* the gas-phase ligand exchange WF6 + Ga(CH3)3 → W(CH3)F5 + Ga(CH3)2F: CCSD(T)//ωB97X-D3(BJ) (remark: not checked against measurements) enthalpy of reaction at 298 K 40.7 kJ/mol
* nickel silicide (Ni$_{2}$Si) (space group Pnma), vacancy-mediated tin diffusion, Ni-substitutional, in a pair with V_Ni, axes chosen so that c > a > b, rich limits at Δμ$_{i}$ = 0 or zero vacancy formation energy, whichever is reached first, without other compounds: RPBE on r2SCAN geometries (remark: the same calculation in r2SCAN missed its lab check; an upper bound; diffusion in real samples may be far faster) E$_{a}$ for diffusion, equilibrium c$_{v}$, Ni-rich 1.85 eV, E$_{a}$ for diffusion, equilibrium c$_{v}$, Si-rich 1.08 eV
* CH$_{3}$CH$_{2}$OH(ads) → CH$_{3}$CHOH(ads) + H(ads) on MeCp-covered Ir(111) (1.9 MeCp/nm²), supercell area of 1.61 nm²: harmonic transition-state theory on optB88-vdW//rev-vdW-DF2 (remark: the same calculation in rev-vdW-DF2 missed its lab check on clean surfaces' barriers) log₁₀ of the forward rate constant k$_{f}$ (s⁻¹) at 200 °C 6.3, log₁₀ of the forward rate constant k$_{f}$ (s⁻¹) at 300 °C 7.4, log₁₀ of the forward rate constant k$_{f}$ (s⁻¹) at 400 °C 8.2, log10 of the reverse rate constant in s⁻¹ at 300 °C, per site at unit coverages 6.3
* monoclinic HfO$_{2}$, space group P21/c, doped with terbium (6.25% of cation sites) and containing 1.56% compensating oxygen vacancies, zero external stress, random alloy modelled by one Hf$_{30}$Tb$_{2}$O$_{63}$ SQS: DFT (r2SCAN) direction-averaged clamped-strain static permittivity 17.5, smallest principal component of the clamped static dielectric tensor 14.8, intermediate principal static dielectric constant at constant strain 18.0, maximum principal value of the clamped static dielectric tensor (constant strain) 19.6
* intermediate in the aqueous cleavage of the Ge-Ge bond of GeH2(OH)-GeH3 (a cluster model of germanium) by water (helped by H3PO4), 3 further explicit waters, etchant at 1 mol/L, direct path with no adduct; at this point: with the bond broken and a new group on the center: ωB97M-V/SMD//B3LYP-D4 q$_{IAO}$(central Ge) 1.18 e, IAO charge on the leaving Ge -0.28 e
* one Cu adatom on 0.25 ML N/Pt(111): DFT-PBEsol (remark: the same calculation in r2SCAN+rVV10 missed its lab check on metal adatoms; the added element's arrangement is assumed) E$_{b}$ of the adatom relative to the free atom (negative = bound) -3.219 eV
* BN (space group F-43m), vacancy of B next to interstitial H, charge -1, spin 1/2, about Cs symmetry, nucleus: N with 4 B at 1.56 to 1.58 Å, 2.43 Å from the atom with the most spin: hybrid DFT (HSE06) atomic p spin population ρ$_{p}$ (PAW sphere) 0.031 electrons
* the aqueous cleavage of the Mo-N bond of MoO2(OH)-NHMoO2OH (a cluster model of the oxidised surface of a nitride of Mo) by HF with H3O⁺, 3 further explicit waters, etchant at 1 mol/L, its parts already together, a path on which the metal first binds the new group: LC-ωPBE-D3(BJ)/SMD//B3LYP-D4 (remark: this method missed its lab check; includes the metal's uptake of water; the metal may hold too few waters; forms with a further bridge, which can be much lower, were left out) free energy of the pre-reaction complex with respect to the isolated reactants at 25 °C -21.1 kJ/mol, Gibbs free energy of the first transition state (Mo-F bond formation and H transfer) relative to the separated reactants at 25 °C 6.1 kJ/mol, Gibbs energy with respect to the infinitely separated reactants of the intermediate with the bond intact and a new group other than water coordinated to the metal at 25 °C -55.2 kJ/mol, G$_{rel}$(TS2) at 25 °C (Mo–N bond rupture, isolated reactants = 0) -16.9 kJ/mol, relative free energy of the product complex (PC) at 25 °C, with the sum of the isolated reactants set to zero -110.6 kJ/mol
* WO3 (space group P21/c), interstitial Ru, with the pure elements as reservoirs: hybrid DFT (HSE06) (remark: a lower state may be missing; a hybrid suits this metal reservoir poorly; not checked against measurements) formation energy at the VBM for charge state +1 -0.61 eV
* the second intermediate in the aqueous cleavage of the Si-O bond of Si(CF3)(OH)2-OSiH3 (a cluster model of a low-k film or a silane's monolayer) by HF2⁻, 3 further explicit waters, etchant at 1 mol/L, associative path; at this point: adduct: ωB97M-V/SMD//B3LYP-D4 Wiberg bond index of the Si–O bond to the leaving group 0.38, q$_{IAO}$(central Si) 1.77 e, IAO charge on the leaving O -0.86 e, new-bond Si–F Wiberg index 0.55
* β-Si$_{3}$N$_{4}$(0001) surface terminated with 6.0 NH$_{2}$ and 6.0 NH per nm², band of the rock of NH2 bonded to Hf (one mode per cell) at the reacting site before the step N-HfCl(NH2)2* + NH3 → N-Hf(NH2)3* + HCl (earlier: HfCl4 binds at N-H and loses Cl as HCl, then NH3 replaces the grafted group's Cl with NH2, releasing HCl (twice)), 1.5 nm² surface cell: DFT-PBEsol (remark: such values missed their lab check in r2SCAN+rVV10; less sure, as it couples to atoms that were held) harm. freq. 631 cm^-1
* hydroxyl-terminated wurtzite ZnO(0001) with bridging OH at a surface density of 5.6 nm⁻², C atom (bonded to 3 H and C; C-C 1.53 Å) of intact adsorbed acetylacetone (enol), at a coverage of 0.92/nm²: PBEsol ΔSCF on r2SCAN+rVV10 geometries (remark: not checked against measurements; the slab has an unscreened polarization field; at best metastable, as a reacted form is lower; a bond of the surface opens) C 1s CLS (zero at C attached to 3 H and C in gas-phase acacH, with a heavy-atom bond length of 1.49 Å) -3.08 eV
* amorphous In-Ga-O with In:Ga = 1:2, O atom (bonded to 1 In and 3 Ga; to 3 Ga without the defect; 2.55 Å from the defect) at an O vacancy (charge 0; the missing O was bonded to 1 In and 2 Ga; nearest metals Ga at 1.6 Å, In at 1.7 Å, Ga at 1.9 Å, Ga at 3.0 Å and Ga at 3.4 Å): LAK on r2SCAN geometries (remark: such values missed their lab check; a learned potential made the glass) ¹⁷O quadrupole coupling C_Q (eQV_zz/h) 4.60 MHz
* amorphous Ga2O3, O atom (bonded to 3 Ga; 3.89 Å from the defect) at interstitial H (charge +1; as a hydroxyl; nearest metals Ga at 2.4 Å, Ga at 2.5 Å, Ga at 2.5 Å, Ga at 2.6 Å and Ga at 3.0 Å): DFT (r2SCAN) (remark: such values missed their lab check; a learned potential made the glass) ¹⁷O quadrupole coupling C_Q (eQV_zz/h) 7.12 MHz, EFG tensor asymmetry 0.18
* low-cristobalite SiO$_{2}$ (101) facet terminated by single silanols at 4.9/nm², S atom (in C8H19MoN2S; bonded to H and Mo; accepting an H bond from O) of the adsorbed product of the step O-Mo(NtBu)2(NMe2)* + H2S → O-Mo(NtBu)2(SH)* + HNMe2 (earlier: Mo(NtBu)2(NMe2)2 binds at O-H and loses NMe2 as HNMe2), at a coverage of 0.61/nm²: HSE06 ΔSCF on r2SCAN+rVV10 geometries (remark: not checked against measurements; the product may have lower forms) S 2p3/2 core-level shift with respect to S bound to 2 H atoms in gaseous H$_{2}$S -2.01 eV
* zinc-blende GaP, platinum atom occupying a gallium lattice site, lowest-energy structure taken separately for each charge: hybrid DFT (HSE06) (remark: the spin is unsure; not checked against measurements) minimum principal component of the elastic dipole tensor, charge state -1, Fermi level at the valence band maximum (positive for expansion) -10.3 eV, intermediate principal component of the defect elastic dipole in charge state -1, Fermi energy at the valence-band maximum, positive for a defect that expands the host 2.3 eV, largest principal value of the elastic dipole tensor in charge state -1 with the Fermi level at the VBM (positive for lattice expansion) 2.3 eV